We ran r2SCAN+D4 on monoclinic CaBAs in C2/m, #12 (-3.6% equibiaxial strain in (001)) and found that its DOS within ~0.2 eV of EF is 0.605 states/eV per atom.

We ran DFT-PBE on monoclinic IrNi2Cu2Al5 in Cm, #8 (-1% equibiaxial strain in (001)) and found that its DOS within ~0.2 eV of EF is 0.365 states/eV per atom, its strain-induced change in total energy is 2.449 meV per atom and its average in-plane normal stress (+ tensile, − compressive) is -2.787 GPa.

When trigonal CdHgAsCl in P3m1, #156 (under 1.5 GPa) is calculated with DFT (LDA), the DOS within ~0.2 eV of EF is 0.179 states/eV per atom.

We ran PW91 on rhombohedral Pd3Cu3Sn2 in R-3m, #166 (lattice fixed to that of Co3Cu3Sn2) and found that its DOS within ~0.2 eV of EF is 0.275 states/eV per atom.

We ran PBEsol+D3(BJ) on orthorhombic LaAg2 in Imma, #74 (+3% equibiaxial strain in (010), other strain components zero) and found that its DOS within ~0.2 eV of EF is 0.894 states/eV per atom.

We ran PBE+D3 on orthorhombic Ag3In3SnSb in Pmm2, #25 and found that its DOS within ~0.2 eV of EF is 0.371 states/eV per atom.

When tetragonal CuAgCl2 in P4/mmm, #123 (lattice fixed to that of NaAgCl2) is calculated with LDA+SOC (remark: doubtful), the DOS within ~0.2 eV of EF is 0.061 states/eV per atom.

When hexagonal NbMoN2 in P-6m2, #187 is calculated with DFT-PBE, the DOS within ~0.2 eV of EF is 0.441 states/eV per atom, the average vF is 4.902 10⁵ m/s, the VRH shear modulus G is 187.9 GPa, the VRH-averaged elastic modulus E is 474.1 GPa, the elastic stiffness constant C11 is 582.2 GPa and the elastic stiffness constant C12 is 171.4 GPa.

We ran DFT-r2SCAN on trigonal TiNb2CN2 in P3m1, #156 ([11-20] axis strained uniaxially by -2.4%) and found that its DOS within ~0.2 eV of EF is 0.416 states/eV per atom, its strain-induced change in total energy is 6.527 meV per atom and its uniaxial stress σ (positive in tension) is -8.895 GPa.

We ran DFT-PBEsol on tetragonal TiCoGa5 in P4/mmm, #123 ([001] axis strained uniaxially by -1%) and found that its DOS within ~0.2 eV of EF is 0.425 states/eV per atom.

We ran DFT-PBEsol on orthorhombic NbWMoSi6 in Fmm2, #42 (+1.2% equibiaxial strain in (001)) and found that its DOS within ~0.2 eV of EF is 0.294 states/eV per atom, its strain-induced change in total energy is 6.261 meV per atom and its average in-plane normal stress (+ tensile, − compressive) is 6.086 GPa.

When monoclinic GaGeSiO6 in P2, #3 (+1.5% equibiaxial strain in (010), other strain components zero) is calculated with DFT (LDA), the DOS within ~0.2 eV of EF is 0.878 states/eV per atom, the strain-induced change in total energy is 3.185 meV per atom and the average in-plane normal stress (+ tensile, − compressive) is 2.477 GPa.

We ran optB88-vdW on hexagonal IrCuAl2 in P63mc, #186 and found that its DOS within ~0.2 eV of EF is 0.429 states/eV per atom.

We ran SCAN on orthorhombic NiCu3 in Cmmm, #65 (under 1.5 GPa) and found that its DOS within ~0.2 eV of EF is 0.483 states/eV per atom and its average vF is 5.781 10⁵ m/s.

When TaSiC2 in R3m is calculated with DFT-r2SCAN, the DOS within ~0.2 eV of EF is 0.361 states/eV per atom and the average vF is 3.793 10⁵ m/s.

We ran rSCAN on tetragonal Hf2TaC3 in I4/mmm, #139 and found that its DOS within ~0.2 eV of EF is 0.200 states/eV per atom.